| formula | symmetry | method | result |
|---|---|---|---|
| GdYCu2O4 | P-3m1 | r2SCAN | B/G 3.67; vl 5.42 km/s; S-wave velocity VS 2.42 km/s; Debye-averaged speed of sound 2.74 km/s; θ_Debye 325 K; κ_min 0.91 W/(m·K) |
| YCoIn4Ga | P4/mmm, #123 | r2SCAN | real part of the dielectric function at 633 nm 3.7; absorptive part ε2 of the complex permittivity for 633 nm light 36 |
| AlSb2O6 | P321, #150 | r2SCAN | ε″ (interband, 3 eV) 0.89; ε″ (interband, 5 eV) 2.7 |
| Cs2Ce2TeS3 | P3m1 | HSE06 | calculated electronic band gap 2.02 eV |
| PbCdGeO5 | C2/c, #15 | r2SCAN | me* 0.24 m₀ |
| Hf2Zn3Ga3 | Pmmm, #47 | r2SCAN | shear modulus μ 79.3 GPa; tensile modulus 194 GPa; Poisson's coefficient ν 0.23; calculated density 9.86 g cm⁻³; hydrostatic bulk modulus 118 GPa; AU 0.01 |
| (H3O)2C2O2N8 | C2/m, #12 | r2SCAN+rVV10 | ΔE(VB1–VB2) 0.50 eV |
| CrTi3S6 | R-3, #148 | r2SCAN | mean net atomic charge of Cr from Bader analysis 1.30 e; mean net atomic charge of Ti from Bader analysis 1.75 e; mean net atomic charge of S from Bader analysis -1.09 e |
| Cs2RbK3Br6 | C2/m, #12 | r2SCAN+rVV10 | EFG tensor eigenvalue Vzz for Cs -3.85 ×10²¹ V/m²; asymmetry parameter of the electric field gradient at Cs 0.25; unsigned quadrupole coupling constant (QCC) of Cs 0.319 MHz; highest-frequency Cs NQR line 0.068 MHz; EFG tensor eigenvalue Vzz for Rb -1.65 ×10²¹ V/m²; asymmetry parameter of the electric field gradient at Rb 0.48 |
| La2Ru2Ga2C | C2/m, #12 | r2SCAN | V/N 20.0 Å3/atom |
| BaAg2F5 | C2/m, #12 | r2SCAN+rVV10 | V/N 14.8 Å3/atom |
| C5H5CuN6O | P2_1/c, #14 | r2SCAN+rVV10 shifted to the HSE06 gap | long-wavelength index of refraction 2.07; optical permittivity ε_opt 4.30; optical constant n at 589 nm 2.10; optical anisotropy Δn in the long-wavelength limit 0.712; optical birefringence at 589 nm 0.562; direct-transition absorption onset at α = 1 × 10⁴ cm⁻¹ 1.35 eV |
| SrNi3Zn2 | P6/mmm, #191 | r2SCAN | EFG tensor eigenvalue Vzz for Sr 4.04 ×10²¹ V/m²; asymmetry parameter of the electric field gradient at Sr 0.00; unsigned quadrupole coupling constant (QCC) of Sr 29.8 MHz; highest-frequency Sr NQR line 4.96 MHz; EFG tensor eigenvalue Vzz for Ni -2.66 ×10²¹ V/m²; asymmetry parameter of the electric field gradient at Ni 0.33 |
| TlTiWO5F | Ima2 | r2SCAN + spin-orbit coupling | spin splitting ΔEVB 12 meV; spin-splitting energy ΔE (CB) 87 meV; CB spin-splitting coefficient α 0.27 eV Å |
| LiDyTe2 | P-3m1, #164 | r2SCAN+rVV10 | ΔE(VB1–VB2) 0.00 eV |
| CaCu9Al4 | I4/mcm | r2SCAN | unscreened plasma frequency 4.42 eV; vF,rms 4.93 ×10⁵ m/s; ρ0λ product 13.4 ×10⁻¹⁶ Ω m²; ħω_p,min 4.11 eV; ωp,max 4.98 eV; resistivity–mean free path product along the best axis 11.0 ×10⁻¹⁶ Ω m² |
| C13H18N2O5 | P-1 | r2SCAN+rVV10 | number of electrons in occupied 2p states per N atom 3.9; normalized first moment of the occupied N 2p projected density of states about the VBM -4.83 eV |
| Ba2PtAu2 | C2/m | r2SCAN | 5d-projected local density of states at the Fermi level per eV per barium atom 0.43; 5d-projected local density of states at the Fermi level per eV per platinum atom 0.19; 5d-projected local density of states at the Fermi level per eV per gold atom 0.055 |
| Y10FeCd3 | P63/mmc | r2SCAN | EFG tensor eigenvalue Vzz for Fe 2.42 ×10²¹ V/m²; asymmetry parameter of the electric field gradient at Fe 0.00; EFG tensor eigenvalue Vzz for Cd -4.61 ×10²¹ V/m²; asymmetry parameter of the electric field gradient at Cd 0.59 |
| β-Ba3Ge4 | - | r2SCAN | valence-band hole effective mass within the ab plane 1.2 m₀; hole effective mass along the c axis 2.1 m₀ |
| CsRbNpF6 | P-31c | r2SCAN | distance to the convex hull 48 meV/atom; crystal binding energy relative to isolated atoms 4.81 eV per atom; calculated density 4.22 g cm⁻³; DFT+SOC formation energy -3.577 eV per atom |
| Sr3La3ScSe8 | R-3m, #166 | r2SCAN+rVV10 | DOS(EF) 0.33 per eV per atom |
| C16H14MnN3O4 | P-1, #2 | r2SCAN+rVV10 | distance to the convex hull 228 meV/atom; crystal binding energy relative to isolated atoms 5.12 eV per atom; calculated density 1.63 g cm⁻³ |
| V3CrAl2C2 | P3m1, #156 | r2SCAN | heat of formation -0.47 eV per atom |
| Ca5SnTe6 | C2/m, #12 | r2SCAN+rVV10 | n-type DOS effective mass 0.95 m₀; effective density of states at the conduction band edge at 300 K 2.3e+19 cm^-3; gap to the next-higher conduction band 0.47 eV; hole effective mass 1.5 m₀; mh* (DOS) 2.3 m₀; valence-band effective DOS at 300 K 8.6e+19 cm^-3 |
| Sc3Pd2Al7 | R-3m, #166 | r2SCAN | DOS(EF) 0.47 per eV per atom |
| LaY7O12 | I2_12_12_1, #24 | r2SCAN | shear modulus μ 61.3 GPa; tensile modulus 161 GPa; Poisson's coefficient ν 0.31; calculated density 5.16 g cm⁻³; hydrostatic bulk modulus 144 GPa; AU 0.10 |
| RbAlCrF6 | Imma, #74 | r2SCAN+U | local magnetic moment on Cr 3.14 μ_B |
| ScPdGe | Pnma, #62 | r2SCAN | number of electrons in occupied 3d states per Sc atom 1.8; scandium 3d band centre (filled states only, Fermi level at zero) -2.04 eV; number of electrons in occupied 4d states per Pd atom 9.2; palladium 4d band centre (filled states only, Fermi level at zero) -3.69 eV; number of electrons in occupied 4s states per Ge atom 1.4; germanium 4s band centre (filled states only, Fermi level at zero) -9.08 eV |
| C10H9BrN4OS | P-1, #2 | r2SCAN+rVV10 | heat of formation -0.03 eV per atom |
| C13H10F2N2O3 | P-1, #2 | r2SCAN+rVV10 shifted to the HSE06 gap | n (λ = 589 nm, E at 13° to a) 1.50; principal index of refraction at λ = 589 nm with vibration direction 8° from c 1.89; principal refractive index at 589 nm approximately along b* 1.92 |
| AlVO3 | P1 | r2SCAN+U | elastic constant C44 103 GPa; elastic constant C55 99.5 GPa; elastic constant C66 68.0 GPa; elastic constant C14 -4.6 GPa; elastic constant C15 -1.7 GPa; elastic constant C16 0.5 GPa |